Computed values

the gas-phase ligand exchange MoOCl4 + Ga(CH3)3 → MoO(CH3)Cl3 + Ga(CH3)2Cl was studied in transition-state theory with Eckart tunneling on ωB97M-V//ωB97X-D3(BJ) (remark: not checked against measurements; overstated, as the saddle lies below the reactants), where its log10 k at 100 °C (high-pressure limit, k in cm³ molecule⁻¹ s⁻¹) equals -15.4, its log10 k at 200 °C (high-pressure limit, k in cm³ molecule⁻¹ s⁻¹) equals -15.4, its log10 k at 300 °C (high-pressure limit, k in cm³ molecule⁻¹ s⁻¹) equals -15.4 and its log10 k at 400 °C (high-pressure limit, k in cm³ molecule⁻¹ s⁻¹) equals -15.3.
Within transition-state theory with Eckart tunneling on r2SCAN-D4//ωB97X-D3(BJ), the gas-phase ligand exchange WH(O)F3 + BH3 → WH2(O)F2 + BH2F (remark: not checked against measurements; in ωB97M-V at 300 °C it's limited by collisions, so only an upper bound; overstated, as the saddle lies below the reactants) is found to have a log10 k at 100 °C (high-pressure limit, k in cm³ molecule⁻¹ s⁻¹) of -9.2, a log10 k at 200 °C (high-pressure limit, k in cm³ molecule⁻¹ s⁻¹) of -9.3, a log10 k at 300 °C (high-pressure limit, k in cm³ molecule⁻¹ s⁻¹) of -9.6 and a log10 k at 400 °C (high-pressure limit, k in cm³ molecule⁻¹ s⁻¹) of -10.0.
the gas-phase reaction Ti(CH3O)3F + CH3OH → Ti(CH3O)4 + HF was studied in transition-state theory with Eckart tunneling on r2SCAN-D4//ωB97X-D3(BJ) (remark: the same calculation in ωB97M-V missed its lab check on rates), where its log10 k at 100 °C (high-pressure limit, k in cm³ molecule⁻¹ s⁻¹) equals -17.0, its log10 k at 200 °C (high-pressure limit, k in cm³ molecule⁻¹ s⁻¹) equals -16.0, its log10 k at 300 °C (high-pressure limit, k in cm³ molecule⁻¹ s⁻¹) equals -15.6 and its log10 k at 400 °C (high-pressure limit, k in cm³ molecule⁻¹ s⁻¹) equals -15.4.
the gas-phase oxidative addition Pt(CH3)2(cod) + Cl2 → Pt(CH3)2(cod)Cl2 (cod: 1,5-cyclooctadiene) was studied in transition-state theory with Eckart tunneling on r2SCAN-D4//ωB97X-D3(BJ) (remark: the same calculation in ωB97M-V missed its lab check on rates; may be far slower at low pressure), where its log10 k at 100 °C (high-pressure limit, k in cm³ molecule⁻¹ s⁻¹) equals -21.6, its log10 k at 200 °C (high-pressure limit, k in cm³ molecule⁻¹ s⁻¹) equals -19.9, its log10 k at 300 °C (high-pressure limit, k in cm³ molecule⁻¹ s⁻¹) equals -18.8 and its log10 k at 400 °C (high-pressure limit, k in cm³ molecule⁻¹ s⁻¹) equals -18.0.
Within transition-state theory with Eckart tunneling on ωB97M-V//ωB97X-D3(BJ), the gas-phase oxygen transfer Rh(hfac)(CO) + N2O → RhO(hfac)(CO) + N2 (hfac: hexafluoroacetylacetonate) (remark: this method missed its lab check on rates; needs a change of spin, so may be far slower; a far lower saddle may exist) is found to have a log10 k (k in cm³ molecule⁻¹ s⁻¹, 100 °C, singlet path, high-pressure limit) of -21.2, a log10 k (k in cm³ molecule⁻¹ s⁻¹, 200 °C, singlet path, high-pressure limit) of -19.5, a log10 k (k in cm³ molecule⁻¹ s⁻¹, 300 °C, singlet path, high-pressure limit) of -18.4 and a log10 k (k in cm³ molecule⁻¹ s⁻¹, 400 °C, singlet path, high-pressure limit) of -17.6.
the gas-phase reaction SiH3N(CH3)2 + (CH3)2NNH2 → SiH3NHN(CH3)2 + HN(CH3)2 was studied in transition-state theory with Eckart tunneling on r2SCAN-D4//ωB97X-D3(BJ) (remark: the same calculation in ωB97M-V missed its lab check on rates), where its log10 k at 100 °C (high-pressure limit, k in cm³ molecule⁻¹ s⁻¹) equals -26.8, its log10 k at 200 °C (high-pressure limit, k in cm³ molecule⁻¹ s⁻¹) equals -24.6, its log10 k at 300 °C (high-pressure limit, k in cm³ molecule⁻¹ s⁻¹) equals -23.1 and its log10 k at 400 °C (high-pressure limit, k in cm³ molecule⁻¹ s⁻¹) equals -22.0.
the gas-phase reaction SiH2(OCH3)2 + H2 → SiH3OCH3 + CH3OH was studied in transition-state theory with Eckart tunneling on CCSD(T)//ωB97X-D3(BJ) (remark: the same calculation in ωB97M-V missed its lab check on rates), where its log10 k at 100 °C (high-pressure limit, k in cm³ molecule⁻¹ s⁻¹) equals -43.5, its log10 k at 200 °C (high-pressure limit, k in cm³ molecule⁻¹ s⁻¹) equals -36.8, its log10 k at 300 °C (high-pressure limit, k in cm³ molecule⁻¹ s⁻¹) equals -32.5 and its log10 k at 400 °C (high-pressure limit, k in cm³ molecule⁻¹ s⁻¹) equals -29.4.
Within transition-state theory with Eckart tunneling on ωB97M-V//ωB97X-D3(BJ), the gas-phase protolysis WH(NH2)Cp2 + NH3 → W(NH2)2Cp2 + H2 (remark: this method missed its lab check on rates) is found to have a log10 k at 100 °C (high-pressure limit, k in cm³ molecule⁻¹ s⁻¹) of -38.4, a log10 k at 200 °C (high-pressure limit, k in cm³ molecule⁻¹ s⁻¹) of -33.2, a log10 k at 300 °C (high-pressure limit, k in cm³ molecule⁻¹ s⁻¹) of -29.8 and a log10 k at 400 °C (high-pressure limit, k in cm³ molecule⁻¹ s⁻¹) of -27.3.
the gas-phase reaction Si(CH3)3(OCH3) + SiCl(OSiH3)3 → SiCl(CH3)3 + Si(OCH3)(OSiH3)3 (second reactant: a molecular model of a chloride; surface modeled: silica) was studied in transition-state theory with Eckart tunneling on PW6B95-D3(BJ)//ωB97X-D3(BJ) (remark: not checked against measurements; part of the path wasn't followed, so the barrier may be higher; a lower saddle may exist), where its log10 k at 100 °C (high-pressure limit, k in cm³ molecule⁻¹ s⁻¹) equals -30.8, its log10 k at 200 °C (high-pressure limit, k in cm³ molecule⁻¹ s⁻¹) equals -27.9, its log10 k at 300 °C (high-pressure limit, k in cm³ molecule⁻¹ s⁻¹) equals -25.9 and its log10 k at 400 °C (high-pressure limit, k in cm³ molecule⁻¹ s⁻¹) equals -24.5.
Within transition-state theory with Eckart tunneling on r2SCAN-D4//ωB97X-D3(BJ), the homogeneous gas reaction in which ReF6 and SiH2Cl2 swap ligands to yield ReHF5 and SiHCl2F (remark: not checked against measurements; strong spin-orbit coupling is left out) is found to have a log10 k at 100 °C (high-pressure limit, k in cm³ molecule⁻¹ s⁻¹) of -25.0, a log10 k at 200 °C (high-pressure limit, k in cm³ molecule⁻¹ s⁻¹) of -22.8, a log10 k at 300 °C (high-pressure limit, k in cm³ molecule⁻¹ s⁻¹) of -21.4 and a log10 k at 400 °C (high-pressure limit, k in cm³ molecule⁻¹ s⁻¹) of -20.4.
the gas-phase insertion reaction of SiCl2 with RhH(CO)4 giving Rh(SiHCl2)(CO)4 was studied in transition-state theory with Eckart tunneling on PBE0-D3(BJ)//ωB97X-D3(BJ) (remark: the same calculation in ωB97M-V missed its lab check on rates; may be far slower at low pressure), where its log10 k at 100 °C (high-pressure limit, k in cm³ molecule⁻¹ s⁻¹) equals -20.4, its log10 k at 200 °C (high-pressure limit, k in cm³ molecule⁻¹ s⁻¹) equals -19.2, its log10 k at 300 °C (high-pressure limit, k in cm³ molecule⁻¹ s⁻¹) equals -18.4 and its log10 k at 400 °C (high-pressure limit, k in cm³ molecule⁻¹ s⁻¹) equals -17.9.
Within transition-state theory with Eckart tunneling on ωB97M-V//ωB97X-D3(BJ), the gas-phase protolysis MgCp2 + HCOOH → Mg(HCOO)Cp + CpH (remark: this method missed its lab check on rates; overstated, as the saddle lies below the reactants) is found to have a log10 k at 100 °C (high-pressure limit, k in cm³ molecule⁻¹ s⁻¹) of -12.2, a log10 k at 200 °C (high-pressure limit, k in cm³ molecule⁻¹ s⁻¹) of -12.6, a log10 k at 300 °C (high-pressure limit, k in cm³ molecule⁻¹ s⁻¹) of -12.8 and a log10 k at 400 °C (high-pressure limit, k in cm³ molecule⁻¹ s⁻¹) of -13.0.
Within transition-state theory with Eckart tunneling on PW6B95-D3(BJ)//ωB97X-D3(BJ), the gas-phase protolysis TiCl3F + HCl → TiCl4 + HF (remark: the same calculation in ωB97M-V missed its lab check on rates) is found to have a log10 k at 100 °C (high-pressure limit, k in cm³ molecule⁻¹ s⁻¹) of -21.4, a log10 k at 200 °C (high-pressure limit, k in cm³ molecule⁻¹ s⁻¹) of -19.7, a log10 k at 300 °C (high-pressure limit, k in cm³ molecule⁻¹ s⁻¹) of -18.5 and a log10 k at 400 °C (high-pressure limit, k in cm³ molecule⁻¹ s⁻¹) of -17.7.
the gas-phase oxidative addition IrH(CO)3 + HI → IrH2I(CO)3 was studied in transition-state theory with Eckart tunneling on r2SCAN-D4//ωB97X-D3(BJ) (remark: the same calculation in ωB97M-V missed its lab check on rates; overstated, as the saddle lies below the reactants; may be far slower at low pressure), where its log10 k at 100 °C (high-pressure limit, k in cm³ molecule⁻¹ s⁻¹) equals -9.6, its log10 k at 200 °C (high-pressure limit, k in cm³ molecule⁻¹ s⁻¹) equals -9.7, its log10 k at 300 °C (high-pressure limit, k in cm³ molecule⁻¹ s⁻¹) equals -10.0 and its log10 k at 400 °C (high-pressure limit, k in cm³ molecule⁻¹ s⁻¹) equals -10.4.
the gas-phase protolysis Ir(CH2CHCHCH2)Cp + HCl → Ir(CH2CHCHCH2)Cl + CpH was studied in transition-state theory with Eckart tunneling on PW6B95-D3(BJ)//ωB97X-D3(BJ) (remark: the same calculation in ωB97M-V missed its lab check on rates), where its log10 k at 100 °C (high-pressure limit, k in cm³ molecule⁻¹ s⁻¹) equals -29.6, its log10 k at 200 °C (high-pressure limit, k in cm³ molecule⁻¹ s⁻¹) equals -26.1, its log10 k at 300 °C (high-pressure limit, k in cm³ molecule⁻¹ s⁻¹) equals -23.7 and its log10 k at 400 °C (high-pressure limit, k in cm³ molecule⁻¹ s⁻¹) equals -22.0.
Within transition-state theory with Eckart tunneling on PBE0-D3(BJ)//ωB97X-D3(BJ), the gas-phase ligand exchange BBr3 + Al(N(CH3)2)3 → BBr2N(CH3)2 + Al(N(CH3)2)2Br (remark: not checked against measurements; in ωB97M-V at 300 °C it's limited by collisions, so only an upper bound; overstated, as the saddle lies below the reactants; the pair may be trapped as a complex) is found to have a log10 k at 100 °C (high-pressure limit, k in cm³ molecule⁻¹ s⁻¹) of -9.7, a log10 k at 200 °C (high-pressure limit, k in cm³ molecule⁻¹ s⁻¹) of -9.6, a log10 k at 300 °C (high-pressure limit, k in cm³ molecule⁻¹ s⁻¹) of -9.6 and a log10 k at 400 °C (high-pressure limit, k in cm³ molecule⁻¹ s⁻¹) of -9.5.
the gas-phase ligand exchange RuCl4 + SiH2Cl2 → RuHCl3 + SiHCl3 was studied in transition-state theory with Eckart tunneling on PW6B95-D3(BJ)//ωB97X-D3(BJ) (remark: not checked against measurements; a ground state's spin is unsure), where its log10 k at 100 °C (high-pressure limit, k in cm³ molecule⁻¹ s⁻¹) equals -23.4, its log10 k at 200 °C (high-pressure limit, k in cm³ molecule⁻¹ s⁻¹) equals -21.7, its log10 k at 300 °C (high-pressure limit, k in cm³ molecule⁻¹ s⁻¹) equals -20.5 and its log10 k at 400 °C (high-pressure limit, k in cm³ molecule⁻¹ s⁻¹) equals -19.7.
the gas-phase reaction Hf(NH2)Cl3 + NH3 → Hf(NH2)2Cl2 + HCl was studied in transition-state theory with Eckart tunneling on r2SCAN-D4//ωB97X-D3(BJ) (remark: the same calculation in ωB97M-V missed its lab check on rates), where its log10 k at 100 °C (high-pressure limit, k in cm³ molecule⁻¹ s⁻¹) equals -25.3, its log10 k at 200 °C (high-pressure limit, k in cm³ molecule⁻¹ s⁻¹) equals -22.8, its log10 k at 300 °C (high-pressure limit, k in cm³ molecule⁻¹ s⁻¹) equals -21.1 and its log10 k at 400 °C (high-pressure limit, k in cm³ molecule⁻¹ s⁻¹) equals -19.8.
Within transition-state theory with Eckart tunneling on PW6B95-D3(BJ)//ωB97X-D3(BJ), the reaction Si(CH3)3(N(CH3)2) + PH3 → CH3N(CH3)Si(CH3)2PH2 + CH4 in the gas phase (remark: the same calculation in ωB97M-V missed its lab check on rates) is found to have a log10 k at 100 °C (high-pressure limit, k in cm³ molecule⁻¹ s⁻¹) of -50.4, a log10 k at 200 °C (high-pressure limit, k in cm³ molecule⁻¹ s⁻¹) of -42.8, a log10 k at 300 °C (high-pressure limit, k in cm³ molecule⁻¹ s⁻¹) of -37.8 and a log10 k at 400 °C (high-pressure limit, k in cm³ molecule⁻¹ s⁻¹) of -34.2.
the gas-phase oxidative-addition pathway from Mo(C6H6)(CO)2 + SiH2Cl2 to Mo(SiH2Cl)(C6H6)Cl(CO)2 was studied in transition-state theory with Eckart tunneling on PW6B95-D3(BJ)//ωB97X-D3(BJ) (remark: the same calculation in ωB97M-V missed its lab check on rates; part of the path wasn't followed, so the barrier may be higher; overstated, as the saddle lies below the reactants; may be far slower at low pressure), where its log10 k at 100 °C (high-pressure limit, k in cm³ molecule⁻¹ s⁻¹) equals -9.6, its log10 k at 200 °C (high-pressure limit, k in cm³ molecule⁻¹ s⁻¹) equals -10.2, its log10 k at 300 °C (high-pressure limit, k in cm³ molecule⁻¹ s⁻¹) equals -11.0 and its log10 k at 400 °C (high-pressure limit, k in cm³ molecule⁻¹ s⁻¹) equals -11.7.
Within transition-state theory with Eckart tunneling on PBE0-D3(BJ)//ωB97X-D3(BJ), the gas-phase protolysis Ru(C2H5)Cp(CO)2 + CH3CH2OH → Ru(CH3CH2O)Cp(CO)2 + C2H6 (remark: the same calculation in ωB97M-V missed its lab check on rates) is found to have a log10 k at 100 °C (high-pressure limit, k in cm³ molecule⁻¹ s⁻¹) of -42.6, a log10 k at 200 °C (high-pressure limit, k in cm³ molecule⁻¹ s⁻¹) of -36.9, a log10 k at 300 °C (high-pressure limit, k in cm³ molecule⁻¹ s⁻¹) of -33.1 and a log10 k at 400 °C (high-pressure limit, k in cm³ molecule⁻¹ s⁻¹) of -30.4.
Within transition-state theory with Eckart tunneling on PBE0-D3(BJ)//ωB97X-D3(BJ), the gas-phase reaction WH(CH3)5 + H2 → WH2(CH3)4 + CH4 (remark: the same calculation in ωB97M-V missed its lab check on rates) is found to have a log10 k at 100 °C (high-pressure limit, k in cm³ molecule⁻¹ s⁻¹) of -16.3, a log10 k at 200 °C (high-pressure limit, k in cm³ molecule⁻¹ s⁻¹) of -15.6, a log10 k at 300 °C (high-pressure limit, k in cm³ molecule⁻¹ s⁻¹) of -15.0 and a log10 k at 400 °C (high-pressure limit, k in cm³ molecule⁻¹ s⁻¹) of -14.7.
Within transition-state theory with Eckart tunneling on ωB97M-V//ωB97X-D3(BJ), the gas-phase insertion reaction of GeH2 with Si(CH3)4 giving CH3GeH2Si(CH3)2CH3 (remark: this method missed its lab check on rates; may be far slower at low pressure) is found to have a log10 k at 100 °C (high-pressure limit, k in cm³ molecule⁻¹ s⁻¹) of -24.6, a log10 k at 200 °C (high-pressure limit, k in cm³ molecule⁻¹ s⁻¹) of -22.3, a log10 k at 300 °C (high-pressure limit, k in cm³ molecule⁻¹ s⁻¹) of -20.8 and a log10 k at 400 °C (high-pressure limit, k in cm³ molecule⁻¹ s⁻¹) of -19.7.
Within transition-state theory with Eckart tunneling on r2SCAN-D4//ωB97X-D3(BJ), the vapor-phase protonolysis CpRh(η⁴-C4H6) + PH3 → Rh(CH2CHCHCH2)(PH2) + CpH (remark: the same calculation in ωB97M-V missed its lab check on rates) is found to have a log10 k at 100 °C (high-pressure limit, k in cm³ molecule⁻¹ s⁻¹) of -30.1, a log10 k at 200 °C (high-pressure limit, k in cm³ molecule⁻¹ s⁻¹) of -25.2, a log10 k at 300 °C (high-pressure limit, k in cm³ molecule⁻¹ s⁻¹) of -22.4 and a log10 k at 400 °C (high-pressure limit, k in cm³ molecule⁻¹ s⁻¹) of -20.9.
the gas-phase reaction Ti(OH)3I + H2O → Ti(OH)4 + HI was studied in transition-state theory with Eckart tunneling on CCSD(T)//ωB97X-D3(BJ) (remark: the same calculation in ωB97M-V missed its lab check on rates; its basis overbinds saddles with such heavy atoms, so the barrier is probably too low), where its log10 k at 100 °C (high-pressure limit, k in cm³ molecule⁻¹ s⁻¹) equals -16.6, its log10 k at 200 °C (high-pressure limit, k in cm³ molecule⁻¹ s⁻¹) equals -16.0, its log10 k at 300 °C (high-pressure limit, k in cm³ molecule⁻¹ s⁻¹) equals -15.6 and its log10 k at 400 °C (high-pressure limit, k in cm³ molecule⁻¹ s⁻¹) equals -15.3.
the gas-phase reaction of Ir(hfac)(CO)2 with NH3 to give IrH(hfac)(NH2)(CO)2 (hfac: hexafluoroacetylacetonate) was studied in transition-state theory with Eckart tunneling on PW6B95-D3(BJ)//ωB97X-D3(BJ) (remark: the same calculation in ωB97M-V missed its lab check on rates; may be far slower at low pressure), where its log10 k at 100 °C (high-pressure limit, k in cm³ molecule⁻¹ s⁻¹) equals -33.4, its log10 k at 200 °C (high-pressure limit, k in cm³ molecule⁻¹ s⁻¹) equals -29.1, its log10 k at 300 °C (high-pressure limit, k in cm³ molecule⁻¹ s⁻¹) equals -26.3 and its log10 k at 400 °C (high-pressure limit, k in cm³ molecule⁻¹ s⁻¹) equals -24.3.
Within transition-state theory with Eckart tunneling on PW6B95-D3(BJ)//ωB97X-D3(BJ), the gas-phase abstraction SiCl(CH3)3 + GeH3 → Si(CH3)3 + GeH3Cl is found to have a log10 k at 100 °C (high-pressure limit, k in cm³ molecule⁻¹ s⁻¹) of -27.9, a log10 k at 200 °C (high-pressure limit, k in cm³ molecule⁻¹ s⁻¹) of -24.8, a log10 k at 300 °C (high-pressure limit, k in cm³ molecule⁻¹ s⁻¹) of -22.8 and a log10 k at 400 °C (high-pressure limit, k in cm³ molecule⁻¹ s⁻¹) of -21.4.
Within transition-state theory with Eckart tunneling on ωB97M-V//ωB97X-D3(BJ), the gas-phase protolysis SiH2I2 + (CH3)3CNH2 → SiHI2NHC(CH3)3 + H2 (remark: this method missed its lab check on rates) is found to have a log10 k at 100 °C (high-pressure limit, k in cm³ molecule⁻¹ s⁻¹) of -33.7, a log10 k at 200 °C (high-pressure limit, k in cm³ molecule⁻¹ s⁻¹) of -30.1, a log10 k at 300 °C (high-pressure limit, k in cm³ molecule⁻¹ s⁻¹) of -27.7 and a log10 k at 400 °C (high-pressure limit, k in cm³ molecule⁻¹ s⁻¹) of -25.9.
the gas-phase protolysis NbH3Cp2 + HCl → NbH2Cp2Cl + H2 was studied in transition-state theory with Eckart tunneling on ωB97M-V//ωB97X-D3(BJ) (remark: this method missed its lab check on rates), where its log10 k at 100 °C (high-pressure limit, k in cm³ molecule⁻¹ s⁻¹) equals -22.2, its log10 k at 200 °C (high-pressure limit, k in cm³ molecule⁻¹ s⁻¹) equals -20.2, its log10 k at 300 °C (high-pressure limit, k in cm³ molecule⁻¹ s⁻¹) equals -18.7 and its log10 k at 400 °C (high-pressure limit, k in cm³ molecule⁻¹ s⁻¹) equals -17.7.
Within transition-state theory with Eckart tunneling on ωB97M-V//ωB97X-D3(BJ), the gas-phase conversion of Ti(CH3CH(CH3)O)4 to Ti(CH3CH(CH3)O)3(SiH3) by SiH4 with elimination of CH3CH(CH3)OH (remark: not checked against measurements) is found to have a log10 k at 100 °C (high-pressure limit, k in cm³ molecule⁻¹ s⁻¹) of -36.0, a log10 k at 200 °C (high-pressure limit, k in cm³ molecule⁻¹ s⁻¹) of -31.2, a log10 k at 300 °C (high-pressure limit, k in cm³ molecule⁻¹ s⁻¹) of -28.0 and a log10 k at 400 °C (high-pressure limit, k in cm³ molecule⁻¹ s⁻¹) of -25.8.
Within transition-state theory with Eckart tunneling on PW6B95-D3(BJ)//ωB97X-D3(BJ), the homogeneous gas reaction in which WH3Cl2 and AlH3 swap ligands to yield WH4Cl and AlH2Cl (remark: not checked against measurements; in ωB97M-V at 300 °C it's limited by collisions, so only an upper bound; one step's saddle wasn't found in DFT; part of the path wasn't followed, so the barrier may be higher; overstated, as the saddle lies below the reactants; the pair may be trapped as a complex; strong spin-orbit coupling is left out) is found to have a log10 k at 100 °C (high-pressure limit, k in cm³ molecule⁻¹ s⁻¹) of -9.4, a log10 k at 200 °C (high-pressure limit, k in cm³ molecule⁻¹ s⁻¹) of -9.3, a log10 k at 300 °C (high-pressure limit, k in cm³ molecule⁻¹ s⁻¹) of -9.3 and a log10 k at 400 °C (high-pressure limit, k in cm³ molecule⁻¹ s⁻¹) of -9.3.
Within transition-state theory with Eckart tunneling on PBE0-D3(BJ)//ωB97X-D3(BJ), the gas-phase ligand exchange VCl4 + Al(C2H5)3 → V(C2H5)Cl3 + Al(C2H5)2Cl (remark: not checked against measurements; part of the path wasn't followed, so the barrier may be higher; overstated, as the saddle lies below the reactants) is found to have a log10 k at 100 °C (high-pressure limit, k in cm³ molecule⁻¹ s⁻¹) of -12.4, a log10 k at 200 °C (high-pressure limit, k in cm³ molecule⁻¹ s⁻¹) of -13.0, a log10 k at 300 °C (high-pressure limit, k in cm³ molecule⁻¹ s⁻¹) of -13.4 and a log10 k at 400 °C (high-pressure limit, k in cm³ molecule⁻¹ s⁻¹) of -13.6.